reaction 2 Ru(C6H6)(chd)(g) + 6 SiH3Cl(g) → Ru2Si3(s) + 2 C6H6(g) + 3 SiCl2(g) + 6 C2H2(g) + 11 H2(g), chd: 1,3-cyclohexadiene; ωB97M-V with measured sublimation enthalpies and rev-vdW-DF2's formation energy of the solid (remark: this method missed its lab check); reaction enthalpy at 298 K 10.83 eV
Si46N32C26H28 model of a-SiCN:H at 21 at% H, one N2 molecule, at the bottleneck of one cell, ring of 11 Si, 5 C and 6 N atoms, centered 1.77 Å from the nearest atom of the unperturbed glass, shortest contact N–H 2.08 Å; PBE0-D3(BJ) on r²SCAN+rVV10 geometries (remark: not checked against measurements; the glass is a bond-switching model; for the intact gas, which may also react with the glass; counted from a lower form of the glass; the top is approximate, as no saddle converged); migration energy E_m (deepest site to the peak of the lowest-barrier path across the glass) 0.83 eV
gas-phase reaction BBr3(OH2) → BBr3 + H2O; PBE0-D3(BJ); B-O bond distance to the departing ligand in the reactant complex 1.629 Å; cumulative Wiberg-Mayer bond order of the leaving ligand to the remaining fragment 0.59; relaxed bond stiffness (inverse compliance) of the bond being cleaved 119 N/m; QTAIM charge of the leaving ligand in the reactant 0.03 e; electronic dissociation energy to unrelaxed fragments 115 kJ/mol
clean anatase TiO2(101) surface, Si atom (in C3H9Si; bonded to 3 C, and to O of the surface) of the adsorbed product of the step SiMe3(NMe2) → SiMe3* + NMe2*, surface concentration Γ = 0.86 nm⁻²; r²SCAN+rVV10 (remark: the product may have lower forms); Si-C bond length (min) 1.86 Å; d_max(Si–C) 1.88 Å; Si–O bond length to the surface 1.68 Å; vertical distance above the highest heavy atom of the adsorbate-free surface 1.7 Å
amorphous SiO2 with a surface OH density of 4.1 nm⁻², band of the bend of OH bonded to Si (mixed with the Si-O stretch of OH bonded to Si; one mode per cell) at the reacting site after the step O-H* + SiHCl3 → O-SiHCl2* + HCl, slab model with a cell area of 1.5 nm²; r²SCAN+rVV10 (remark: such values missed their lab check in r2SCAN+rVV10; one small patch, and a learned potential made the glass; the product may have lower forms); harmonic wavenumber 899 cm⁻¹
a-InGaZnO4 at a low density of 5.24 g/cm³, O atom (bonded to 1 Ga and 2 Zn; 2.94 Å from the defect) at an O vacancy holding one H (charge +1; as H on metal; the missing O was bonded to 2 Ga and 1 Zn; nearest metals Ga at 1.8 Å, Ga at 1.9 Å, Zn at 2.6 Å, Zn at 3.0 Å and Zn at 3.2 Å); HSE06 on r²SCAN geometries (remark: such values missed their lab check; a learned potential made the glass); ¹⁷O quadrupole coupling constant (C_Q) 3.52 MHz
the gas-phase reaction Ta(vinyl)Cl4 → TaHCl4 + C2H2; PBE0-D3(BJ) (remark: not checked against measurements; the saddle lies below the separated products); enthalpy of activation at 298 K (one step) 178.8 kJ/mol; entropy change from reactants to transition state at 298 K and 1 bar, one step -2 J/(mol K)
clean Ru(0001) surface, F atom (bonded to N; one of 3 alike) of intact adsorbed NF3, surface concentration Γ = 0.99 nm⁻²; RPBE ΔSCF on r²SCAN+rVV10 geometries (remark: its lab check passed, but had no case like this; at best metastable, as a reacted form is lower); F 1s core-level binding energy relative to E_F (calibrated against one experimental peak) 685.40 eV
CO adsorbed on Mo(110) precovered with 12.5 CO per nm², 1.12 nm² cell; RPBE//rev-vdW-DF2 (remark: the same calculation in rev-vdW-DF2 missed its lab check on clean surfaces); adsorption energy, with more negative values meaning stronger binding 0.04 eV; ΔE_ads relative to the clean surface (positive = weaker adsorption) 1.49 eV
θ-CuAl2, DFT-r2SCAN optimised crystal structure; PBEsol + Boltzmann transport with a constant relaxation time (remark: the same calculation in r2SCAN missed its lab check on Hall coefficients for a constant mean free path; a component's sign depends on the scattering that is assumed); ordinary R_H (B ∥ a, B → 0, 295 K) 0.642 ×10⁻¹⁰ m³/C; weak-field ordinary Hall constant at 295 K for a c-axis field (positive if hole-like) -0.169 ×10⁻¹⁰ m³/C; directional mean of the ordinary Hall coefficient for ω_cτ ≪ 1 at 295 K (R_H < 0 for electrons) 0.372 ×10⁻¹⁰ m³/C
the gas-phase abstraction WCl6 + CH3 → WCl5 + CH3Cl; CCSD(T)//ωB97X-D3(BJ) (remark: the same calculation in ωB97M-V missed its lab check on transition metals' reaction enthalpies; strong spin-orbit coupling is left out); enthalpy change of the reaction at 298 K -135.9 kJ/mol
clean Co(0001) surface, MoO2Cl2 adsorbed on a full inhibitor layer of (dimethylamino)trimethylsilane (bound by SiMe3(NMe2) → SiC5H14N* + ½ H2; 2.0 per nm²), 1.47 nm² slab cell, gas phase at 10 Pa; transition-state theory on r²SCAN+rVV10 (remark: not checked against measurements; with estimated vibrations); log10 of the equilibrium fractional coverage by the intact molecule at 400 °C, ignoring reactions 0.0
the gas-phase reaction Ti(OMe)3(OtBu) → Ti(OH)(OMe)3 + Me2C=CH2; transition-state theory on ωB97M(2)//PBE0-D3(BJ) (remark: not checked against measurements); common logarithm of the unimolecular rate coefficient in the high-pressure limit (s⁻¹), 200 °C -11.1; common logarithm of the unimolecular rate coefficient in the high-pressure limit (s⁻¹), 300 °C -6.8; common logarithm of the unimolecular rate coefficient in the high-pressure limit (s⁻¹), 400 °C -3.7
process H2O(g) + e⁻ → OH(g) + H⁺(g) + 2e⁻; ωB97M-V//ωB97X-D3(BJ) (remark: not checked against measurements); thermodynamic energy threshold E_thr at 0 K 18.44 eV
water-induced Si–O bond rupture in the HSQ model compound SiH2(OSiH3)–OSiH3 in aqueous media, +3 explicit H2O, pure H2O, associative; DLPNO-CCSD(T)/CBS//B3LYP-D4 plus ωB97M-V/SMD solvation (remark: this method missed its lab check); Gibbs free energy of association of the separated reactants into the reactant complex at 25 °C 29.2 kJ/mol; ΔG(INT1, adduct) at 25 °C relative to separated reactants 50.9 kJ/mol; ΔG‡(TS2, H transfer) measured from the separated reactants at 25 °C 86.8 kJ/mol; relative free energy at 25 °C of the adduct formed as the second intermediate, with the sum of the isolated reactants set to zero 84.6 kJ/mol; free energy of the product complex with respect to the isolated reactants at 25 °C 36.5 kJ/mol
argutite (GeO2), O-site N, charge 0, 1 unpaired e⁻, defect conc. 1E20/cm³, temp. 300 K, BTE-RTA; r²SCAN + T-matrix and Boltzmann transport (remark: this method missed its lab check; leaves out scattering by the defect's spin or reorientation); phonon frequency at 50% thermal conductivity accumulation 4.0 THz; phonon mean free path Λ corresponding to a normalized cumulative thermal conductivity of 50% 71 nm
gaseous Ni(MeCp), name: (methylcyclopentadienyl)nickel; ωB97X-D3(BJ); Hirshfeld charge on Ni 0.22 e; Hirshfeld charge of the methylcyclopentadienyl group -0.22 e; unpaired spin population on nickel from Hirshfeld analysis 0.90; sum of Hirshfeld atomic spin populations over the methylcyclopentadienyl (MeCp) ligand 0.10
gas-phase dissociation SeEtCl⁻ → SeCl + C2H5⁻; ωB97M-V//ωB97X-D3(BJ) (remark: not checked against measurements); energy of dissociation at 0 K 4.27 eV
reaction Al(CH3CH(CH3)O)(N(CH3)2)* → Al(CH3CH(CH3)O)* + N(CH3)2* on Al-terminated Al3Ti(110); rev-vdW-DF2 (remark: this method puts whole depositions too far uphill); reaction energy E_rxn, non-interacting separate adsorbates 0.58 eV
Cl_O in amorphous In-Ga oxide (In:Ga = 3:1), n-type limit (E_F at the CBM), ½Cl2 and ½O2 reservoirs, O site with pre-defect bonds to In of 2.15, 2.16, 2.17 and 2.21 Å; HISS (remark: a learned potential made the glass; not checked against measurements; one site in one model); formation energy in charge state +1 2.99 eV; formation energy in charge state -1 4.12 eV
bixbyite Sc2O3, Sc-site Si, Wyckoff 24d, CN = 6 (O), d_avg = 2.12 Å; HSE06; shortest Si–O separation, defect charge +1 1.69 Å; displacement of Si from the lattice site in charge state +1 0.28 Å; shortest Si–O separation, defect charge -1 1.67 Å; displacement of Si from the lattice site in charge state -1 1.28 Å
breaking of the silicon-silicon bond in SiH2(OH)-SiH3 (a molecular model of silicon) by HF under aqueous conditions, explicit solvation by 3 further H2O, 1 mol dm⁻³ etchant, by an associative mechanism; DLPNO-CCSD(T)/CBS//B3LYP-D4 plus ωB97M-V/SMD solvation (remark: this method missed its lab check); effective activation Gibbs energy at 25 °C (maximum rise above the lowest preceding minimum, reactants included) 94.9 kJ/mol; log10 of the reaction rate per bond in 1/s from the Eyring equation at 25 °C with 1 M etchant -3.8
pristine (-111) facet of monoclinic-phase ZrO2, ordered monolayer of the amine C12H27N (R-NH2 → RNH2*, R = dodecyl), 2.25 molecules per square nanometre, with 1 in the computational cell; BEEF-vdW on rev-vdW-DF2 geometries (remark: not checked against measurements); reaction energy per molecule relative to the uncoated surface and gas-phase molecules (negative = favorable) -1.67 eV
non-crystalline In–Ga–Zn oxide with [In]:[Ga]:[Zn] = 2:1:1, In atom (neighbours O at 2.04, 2.10, 2.11 and 2.18 Å; nearest metal Zn at 2.94 Å; 2.47 Å from the defect) at an O vacancy (charge +1; the missing O was bonded to 3 In and 1 Zn; nearest metals In at 2.1 Å, Zn at 2.2 Å, In at 2.3 Å, In at 2.5 Å and Ga at 3.3 Å); LAK on r²SCAN geometries (remark: not checked against measurements; a learned potential made the glass; it may ionize in a larger cell; the isotropic part lacks core polarization; this form is never the stable one in HSE06); ¹¹⁵In hyperfine tensor average (A_xx + A_yy + A_zz)/3 254 MHz; principal value of A(¹¹⁵In) with the smallest magnitude 251 MHz; ¹¹⁵In hyperfine coupling tensor principal component (intermediate in magnitude) 252 MHz; largest-magnitude principal value of the ¹¹⁵In hyperfine tensor 260 MHz
solid Ru(cod)(C7H5F3) (C7H5F3 has SMILES FC(F)(F)c1ccccc1), molecular crystal, space group P212121, 4 formula units per primitive cell; rev-vdW-DF2 (remark: this method missed its lab check on differences between like compounds; this functional's sublimation energies depend on the pseudopotentials); vibrationless sublimation energy Δ_subE at 0 K 110.1 kJ/mol; molar enthalpy of sublimation at T = 298 K, taken as the electronic sublimation energy minus 2RT 105.2 kJ/mol; cohesive energy of the crystal relative to unrelaxed molecules 112.2 kJ/mol; single-molecule energy change on optimisation in vacuo from the solid-state geometry -2.1 kJ/mol
non-crystalline In–Ga–Zn oxide with [In]:[Ga]:[Zn] = 2:2:1, O atom (bonded to 1 In, 1 Ga and 2 Zn; 2.88 Å from the defect) at interstitial H (charge -1; as H on metal; nearest metals Ga at 1.8 Å, Zn at 1.9 Å, In at 2.0 Å, Ga at 3.3 Å and Zn at 3.7 Å); LAK on r²SCAN geometries (remark: such values missed their lab check; a learned potential made the glass; usually not the lowest form at this charge); ¹⁷O quadrupole coupling constant (C_Q) -3.48 MHz
gas-phase silylation reaction MoBr4 + Si2H6 → Mo(SiH3)Br3 + SiH3Br; ωB97X-D3(BJ); distance between the newly bonded Mo and Si atoms in the first product 2.46 Å; Mayer bond order (MBO) of the newly formed Mo–Si bond in the first product 1.04; first product's Hirshfeld charge on molybdenum 0.41 e; length of the newly formed Si–Br bond in the second product 2.21 Å; MBO of the newly formed Si–Br bond in product 2 1.13; Si Hirshfeld charge (product 2) 0.31 e
a-Al2O3 (7.2 OH/nm²), reaction InMe3 → InMe2* + Me* (InMe3 = trimethylindium), 1.11 nm² slab cell, gas phase at 10 Pa; transition-state theory on r²SCAN+rVV10 (remark: this method missed its lab check on sticking probabilities; includes a surface proton's move; one patch of a glass that a learned potential made; the product can fall back, so it assumes a further step that takes 1 s; the slab has a lower form; with estimated vibrations); log10 of net reaction events per site per second at 150 °C, disregarding competing reactions 0.3; log10 of net reaction events per site per second at 250 °C, disregarding competing reactions -2.1; log10 of net reaction events per site per second at 350 °C, disregarding competing reactions -4.2; log10 of net reaction events per site per second at 450 °C, disregarding competing reactions -5.8
gas-phase DEA reaction RuI2(CO)4 + e⁻ → RuI(CO)4 + I⁻; B2GP-PLYP-D3(BJ)//ωB97X-D3(BJ) (remark: not checked against measurements); thermodynamic energy threshold E_thr at 0 K -0.67 eV
hydrogen-terminated Si(001)-2×1 surface, reaction BCl3(g) + H* → BCl2* + HCl(g) (exchange with a surface group; the two bonds swap partners) at a surface Ge atom next to Ge, 2.36 nm² simulation cell; transition-state theory on rev-vdW-DF2//r²SCAN+rVV10 (remark: not checked against measurements); decadic logarithm of the rate per available site in 1/s, from the gas phase over the barrier, at 1 Torr and 400 °C -5.8; decadic logarithm of the rate per available site in 1/s, from the gas phase over the barrier, at 1 Torr and 600 °C -3.8; decadic logarithm of the rate per available site in 1/s, from the gas phase over the barrier, at 1 Torr and 800 °C -2.6; decadic logarithm of the rate per available site in 1/s, from the gas phase over the barrier, at 1 Torr and 1000 °C -1.7; base-10 logarithm of the rate constant (s⁻¹) at 400 °C, with the adsorbed state as the initial state 3.1; base-10 logarithm of the rate constant (s⁻¹) at 600 °C, with the adsorbed state as the initial state 5.2
(0001) surface of β-Si3N4 with NH2 and NH coverages of 6.0 and 6.0 nm⁻², C atom (in C6H18N3Zr; bonded to 3 H and N; one of 6 alike) of the adsorbed product of the step N-H* + Zr(NMe2)4 → N-Zr(NMe2)3* + HNMe2, surface concentration Γ = 0.67 nm⁻²; HSE06 ΔSCF on r²SCAN+rVV10 geometries (remark: its lab check passed, but had no case like this; the product may have lower forms); C 1s core-electron binding energy (CEBE) from the adsorbate-free substrate's vacuum level on a scale anchored to one measured line 289.18 eV
wurtzite GaN [P63mc], Al on Ga's site next to interstitial N, charge -1, atom: Ga with 4 N at 1.80 to 1.96 Å, 1.8 Å from the defect; r²SCAN ΔSCF (remark: such values missed their lab check, which had only other elements); Ga 2p core-level shift relative to the perfect crystal -0.86 eV; initial-state term of ΔE_B(Ga 2p) (defective minus perfect crystal) -0.76 eV; screening contribution to the Ga 2p binding-energy shift with respect to the pristine crystal -0.10 eV